Simulation summary

Within PBE, CuAgI2 [P-4m2] (remark: doubtful: the cell and its end members may not have kept one structure) is found to have a ΔH_mix relative to CuI (F-43m) and AgI (F-43m) of 8.576 meV/atom.